HSE06 ΔSCF on r²SCAN geometries gives a defect pair of substitutional Hf on the Zr site and substitutional Hf on the Zr site (Hf_Zr–Hf_Zr) in monoclinic zirconium oxide (charge 0, atom: Hf with 7 O at 2.04 to 2.25 Å, part of the defect) (remark: such values missed their lab check, which had only other elements; the frozen core may make Hf's shifts 10 to 20% too large) a ΔE_B(Hf 4f) relative to Hf_Zr (q = 0) of 0.00 eV.
PBEsol ΔSCF on HSE06 geometries gives a Hf atom (bonded to 5 O at 1.90 to 2.12 Å; 2.2 Å from the defect's centre; 1.6 Å into the amorphous HfO2 from the interface) at an O vacancy (charge +2; 0.5 Å into the amorphous In3GaZn2O8 from the interface) in a stack of a-HfO2 on a-In3GaZn2O8 (remark: atoms' shifts narrowly missed their lab check; one small model of the interface; includes a wider rearrangement of the stack; the frozen core made Hf's shifts 21% too large in test molecules) a ΔE_B(Hf 4f) relative to the same atom in the defect-free system of 0.52 eV, an initial-state component of the Hf 4f CLS vs. the same atom in the defect-free cell of 0.50 eV and a screening part of the defect-induced Hf 4f core-level shift (same atom, with vs. without the defect) of 0.02 eV.
HSE06 ΔSCF predicts that a Hf atom (bonded to 6 O at 1.98 to 2.44 Å; 2.5 Å from the defect's centre; 1.3 Å into the amorphous HfO2 from the SiO2/HfO2 interface nearest the channel's upper face) at an O vacancy (charge 0; 0.1 Å into the amorphous HfO2 from the SiO2/HfO2 interface nearest the channel's upper face) in a stack of HfO2/SiO2 on Si(001) (remark: atoms' shifts narrowly missed their lab check; one small model of the interface; includes a wider rearrangement of the stack; atoms move off their sites; without the defect, a final state kept from drawing electrons into an empty level; a final state kept from drawing electrons into an empty level; the frozen core made Hf's shifts 21% too large in test molecules) has a ΔE_B(Hf 4f) relative to the same atom in the defect-free system of 0.34 eV.